[PBE0-D3(BJ)/SMD//B3LYP-D4] scission of the Si-N bond of SiF3-N(SiH3)2 (a Si3N4 model cluster) by HF2⁻ in aqueous solution, microsolvated by 3 extra waters, 1 mol/L etchant, associative route (remark: this method missed its lab check; in ωB97M-V/SMD it lies below a neighboring minimum, so is no barrier from that side): Gibbs free energy of the first transition state (Si-F bond formation and H transfer) relative to the separated reactants at 25 °C = 31.7 kJ/mol
[harmonic transition-state theory on RPBE//rev-vdW-DF2] fragmentation of adsorbed CCCCC into CCC and C2 adspecies on Al-terminated Al3Ta(110): lg(k_fwd/s⁻¹) at 200 °C = 1.3, lg(k_fwd/s⁻¹) at 300 °C = 3.4, lg(k_fwd/s⁻¹) at 400 °C = 4.8, log10 of the site-normalized backward rate constant in s⁻¹ at unit coverages, 300 °C = -5.6
[r2SCAN+rVV10] Si(110), with one H on each top Si atom, reaction GeH4 → GeH3* + H* (opening one of the surface's Si-Si bonds), 1.25 nm² cell: product-state length of the newly formed Ge–Si bond = 2.39 angstrom, product-state length of the newly formed H–Si bond = 1.49 angstrom
[r2SCAN+rVV10] T-phase (P42/nmc) HfO2 (100) film with 12 layers of metal ions and vacuum on both sides, Miller indices referred to a 3.6 × 3.6 × 5.2 Å cell, clean surface (remark: this method missed its lab check; it may have no barrier to the lower form; only metastable): percentage change from bulk in the separation of cation layers 1 and 2 (labelled from the surface whose vacuum level is higher) = -16.0 %, percentage change from bulk in the separation of cation layers 2 and 3 (labelled from the surface whose vacuum level is higher) = 9.8 %, percentage change from bulk in the separation of cation layers 3 and 4 (labelled from the surface whose vacuum level is higher) = -4.1 %, percentage change from bulk in the separation of cation layers 4 and 5 (labelled from the surface whose vacuum level is higher) = 4.0 %, percentage change from bulk in the separation of cation layers 5 and 6 (labelled from the surface whose vacuum level is higher) = -4.5 %, percentage change from bulk in the separation of cation layers 6 and 7 (labelled from the surface whose vacuum level is higher) = 7.2 %
[HSE06 hybrid DFT] wurtzite GaN (space group P63mc), vacancy of N, charge 0, spin 1/2, about Cs symmetry, nucleus: Ga with 4 N at 1.94 to 1.95 Å, 5.57 Å from the atom with the most spin, mean of 4 alike: spin-up minus spin-down electron count in the atom's Voronoi cell = 0.006 electrons, s-orbital spin population in the atom's PAW sphere = 0.003 electrons, local p-channel spin population (PAW-sphere projection) = 0.003 electrons, d contribution to the site's PAW-sphere spin magnetisation = 0.001 electrons
[LAK on r2SCAN geometries] amorphous indium gallium oxide with an atomic In:Ga ratio of 2:1, O atom (bonded to 1 In and 3 Ga; 3.82 Å from the defect) at an O vacancy (charge +2; the missing O was bonded to 3 In and 1 Ga; nearest metals In at 2.1 Å, Ga at 2.1 Å, In at 2.4 Å, In at 2.7 Å and Ga at 3.1 Å) (remark: such values missed their lab check; a learned potential made the glass): C_Q (e²qQ/h) of ¹⁷O = -2.59 MHz
[r2SCAN meta-GGA] β-gallium sesquioxide (space group C2/m), W in an interstitial position (W_i) (remark: the spin is unsure; a lower state may be missing): local magnetic moment on the W atom in charge state +4, within its PAW sphere = 1.70 μB, local magnetic moment on the W atom in charge state +3, within its PAW sphere = 0.90 μB, local magnetic moment on the W atom in charge state +2, within its PAW sphere = 1.61 μB
[r2SCAN meta-GGA] wurtzite Ga0.75Sc0.25N with B on 16.7% of the cation sites, stress-free, one quasi-random Ga28Sc12B8N48 cell (remark: not checked against measurements): a-axis lattice parameter = 3.182 angstrom, cell length c = 5.052 angstrom
[transition-state theory on HSE06-D3(BJ)//r2SCAN+rVV10] a-Al2O3 with an OH site density of 7.2 sites/nm², reaction Mo(CO)6 → Mo(CO)5* + CO at a full inhibitor layer of bis(dimethylamino)dimethylsilane (bound by SiMe2(NMe2)2 + H* → SiC4H12N* + C2H7N; 1.8 per nm²), lateral cell area 1.11 nm², under 10 Pa of gas (remark: not checked against measurements; one patch of a glass that a learned potential made; the slab has a lower form; with estimated vibrations): Arrhenius E_a of the reaction from the adsorbed state at 250 °C = 1.55 eV, base-10 logarithm of the unimolecular rate constant from the adsorbed state in s⁻¹ at 250 °C = -3.3, log10 of the reverse rate constant in s⁻¹ at 250 °C = 6.4, log10 of the reaction probability at 250 °C = -15.2
[PBEsol (partly with r2SCAN force constants) + T-matrix] 4H-carborundum (space group P6_3mc), F incorporated on the C sublattice (F_C), 4H polytype, hexagonal C site, charge state +1, F relaxed off-center (remark: not checked against measurements; the defect's scattering is probably a little low; a weak resonance can come from the cell's size; from a small supercell, whose images affect the defect strongly; rough, as an atom is too loosely held to be harmonic): phonon frequency at the scattering resonance = 3.4 THz
[CCSD(T)//ωB97X-D3(BJ)] reaction of SiH4 with HI to form SiH3I and H2 in the gas phase (remark: the same calculation in ωB97M-V missed its lab check on activation energies; its basis overbinds saddles with such heavy atoms, so the barrier is probably too low): ΔH‡(298 K) relative to separated reactants on the singlet surface = 164.7 kJ/mol
[HSE06 ΔSCF on r2SCAN+rVV10 geometries] gaseous tris(tert-butoxy)(hydroxy)silane (Si(OH)(OtBu)3), O atom (bonded to C and Si; one of 3 alike), isolated molecule: O 1s core ionization energy (vacuum-level reference, calibrated using one measured peak) = 537.11 eV, ΔE_B(O 1s) relative to O bound to 2 H in H2O(g) = -2.79 eV
[harmonic transition-state theory on rev-vdW-DF2] the reaction BH2OC(CH3)(CHC(CH3)(O))* → BHOC(CH3)(CHC(CH3)(O))* + H* on Ni(111) (remark: this method missed its lab check on barriers): lg(k_fwd/s⁻¹) at 200 °C = 13.0, lg(k_fwd/s⁻¹) at 300 °C = 13.1, lg(k_fwd/s⁻¹) at 400 °C = 13.1, log10 of the site-normalized backward rate constant in s⁻¹ at unit coverages, 300 °C = 8.4, log10 of the reactive sticking probability at 300 °C = 0.0
[rev-vdW-DF2] reaction Rh(EtCp)(CO)2* + O* → Rh(cyclo[C(CHCH3)CHCHCHCH])(CO)2* + OH* on Rh(111) (remark: the barrier may be too low, as DFT didn't follow the whole path): C-H separation at the saddle point for the dissociating bond = 1.44 angstrom, r(H···O) of the newly forming bond in the transition structure = 1.15 angstrom, magnitude of the imaginary frequency at the transition state in the rigid-slab approximation = 949 cm⁻¹, net QTAIM charge on the adsorbate in the transition state = -0.63 e, ZPE difference between transition state and initial state = -0.16 eV
[rev-vdW-DF2] CH3CC adsorbed on Si-terminated Mo5Si3(110): shortest C–Si bond length between adsorbate and surface = 1.82 angstrom, shortest C–Mo bond length between adsorbate and surface = 2.27 angstrom, largest C-C bond length inside the adsorbate = 1.48 angstrom, C–H bond length in the adsorbate = 1.10 angstrom
[LC-ωPBE-D3(BJ)/SMD//B3LYP-D4 with no outer waters] [Al(H2O)6]³⁺ + HO2⁻ ⇌ [Al(HO2)(H2O)5]²⁺ + H2O in water, ligand, in any protonation state: peroxide (remark: the same calculation in ωB97M-V/SMD missed its lab check; the method's mean absolute error on like measurements is 8.8 log units): decadic logarithm of the complexation constant at 25 °C = 18.3
[r2SCAN+rVV10] a-SiO2, one N2 molecule, at the transition state in the bottleneck of one simulation cell, within a ring of 9 Si and 9 O, centered 2.23 Å from the nearest atom of the unperturbed glass, shortest contact N···O 2.60 Å (remark: a learned potential made the glass): highest harmonic frequency from the guest-only partial Hessian = 2490 cm⁻¹, ω_harm of the guest (2nd highest mode, fixed host) = 300 cm⁻¹, 3rd highest harmonic frequency from the guest-only partial Hessian = 270 cm⁻¹, rigid-host harmonic frequency ω of guest mode 4 (in descending order of frequency) = 150 cm⁻¹, rigid-host harmonic frequency ω of guest mode 5 (in descending order of frequency) = 140 cm⁻¹
[r2SCAN meta-GGA] wurtzite AlN doped with Si (18.8% of cation sites), charge-compensated by cation vacancies (6.25% of cation sites), no applied stress, one SQS realization with cell contents Al36Si9N48 (remark: the same calculation in HSE06 missed its lab check): calculated band gap (counting any defect levels) = 3.83 eV
[scalar-relativistic PBE0] pair of neutral Mg and Zr atoms in vacuum, lowest state found, impact parameter b = 0, vs. E_cm (remark: not checked against measurements): distance of closest approach at 1 eV = 2.204 angstrom, distance of closest approach at 3 eV = 1.967 angstrom, distance of closest approach at 10 eV = 1.616 angstrom, distance of closest approach at 30 eV = 1.308 angstrom, distance of closest approach at 100 eV = 0.993 angstrom, distance of closest approach at 300 eV = 0.717 angstrom
[ωB97M-V//ωB97X-D3(BJ)] gaseous LaI(OH), name: hydroxoiodolanthanum (remark: not checked against measurements): adiabatic electron affinity = 1.02 eV
[HSE06-D3(BJ)//r2SCAN+rVV10] (0001) facet of LaF3, reaction La* + 3 F* + TMEDA(g) → La vacancy + LaF3(TMEDA)(g) (TMEDA = tetramethylethylenediamine) at a top La atom (originally bonded to 9 F), surface unit cell of 1.33 nm² (remark: not checked against measurements): overall ΔE per removed atom = 4.11 eV
[LDA on r2SCAN+rVV10 geometries] T-phase (P42/nmc) ZrO2 (112) film with 8 layers of metal ions and vacuum on both sides, indexed with a = 3.6 Å, b = 3.6 Å, c = 5.2 Å, coverage of 3 NH3 per 37 Å² on each surface (remark: not checked against measurements; it may have no barrier to the lower form; some molecules are loosely bound and turn easily; sensitive to the arrangement of H; only metastable): magnitude of the vacuum-level step across the film = 0.00 eV
[r2SCAN+rVV10] β-Si3N4(0001) with surface group densities of 6.0 nm⁻² for NH2 and 6.0 nm⁻² for NH, etch step (*N)SnF3 + HCl(g) → *NH + SnClF3(g) (HCl breaking the last Sn-N back bond; once the site has reacted with 2 HF; Sn in place of the reacting Si atom; the site also has a dative bond to *NH; the site also has a dative bond to *NH2), 1.50 nm² supercell: product N-H bond length (new bond) = 1.01 angstrom
[r2SCAN meta-GGA] wurtzite AlN with 16.7% Mg and 16.7% Si on the cation sublattice, film orientation (0001), +2% biaxial strain, Al32Mg8Si8N48 simulation cell, one quasi-random structure (remark: the same calculation in r2SCAN+rVV10 missed its lab check): ε_∞ perpendicular to c = 4.28, extraordinary component of the high-frequency dielectric tensor, E ∥ c = 4.42
[PBE0-D3(BJ)//ωB97X-D3(BJ)] an intermediate of the gas-phase reaction Ru(C2H5)Cp(CO)2 + SiCl(OSiH3)3 → RuCpCl(CO)2 + Si(OSiH3)3(CH2CH3), singlet, whose only reacting bonds are the old Ru-C and the new Si-C; second reactant: a molecular model of a chloride; surface modeled: silica (remark: not checked against measurements): enthalpy relative to the separated reactants at 298 K = 115.0 kJ/mol
[PBE0-D3(BJ)//ωB97X-D3(BJ)] gas-phase dissociative ionization e⁻ + ZrEtCl3 → ZrEtCl2 + Cl⁺ + 2 e⁻ (remark: not checked against measurements): thermochemical onset at 0 K = 17.99 eV
[RPBE//rev-vdW-DF2] reaction Pt(CH3)3Cp(g) + 1/2 Si2H6(g) → PtSi(s) + CpH(g) + 3/2 C2H4(g) + 5/2 H2(g) (remark: this method missed its lab check, putting depositions too far uphill): reaction energy without zero-point or thermal corrections = -1.29 eV, ΔG at 200 °C with each gas at 1 bar = -3.60 eV, ΔG at 300 °C with each gas at 1 bar = -4.01 eV, ΔG at 400 °C with each gas at 1 bar = -4.42 eV
[r2SCAN + Boltzmann transport] YPd (space group Cmcm) (remark: this method missed its lab check): ρ_ph along the a axis at 295 K = 15.2 μΩ-cm, b-axis phonon-limited resistivity at 295 K = 26.8 μΩ-cm, ρ_ph along the c axis at 295 K = 10.8 μΩ-cm, average electrical resistivity over crystal directions at 295 K, phonon scattering only = 15.3 μΩ-cm
[HSE06-D3(BJ)//r2SCAN+rVV10] surface-fluorinated bixbyite Y2O3(111) (F coverage: 3.1 atoms/nm²), reaction Y* + F* + HCl(g) → YCl* + HF(g) at a top Y atom (originally bonded to 3 O and 3 F), surface unit cell of 1.94 nm² (remark: not checked against measurements): ligand-uptake reaction energy = -0.17 eV
[r2SCAN-D4//PBE0-D3(BJ)] gas-phase reaction MoF5I → MoF5 + I: ΔH_diss(298 K) of the bond = 107.9 kJ/mol
[DFT (PBEsol)] elemental ruthenium (Ru) (space group P6_3/mmc), (01-16) slab, miscut from (0001), without reconstruction (remark: not checked against measurements): work function Φ = 4.75 eV; vs experiment: Ru (hcp, P63/mmc): work function 4.52 eV (photoelectric)
[rev-vdW-DF2] surface reaction Hf(HCl)(NH2)Cl3_ads → Hf(NH2)Cl3_ads + HCl_ads at the Hf/N-terminated (100) surface of HfN (remark: this method missed its lab check; the program warned about an electronic state; freeing the products takes more than this barrier; a reactant or product has no intact minimum): activation energy from the adsorbed reactant = 0.20 eV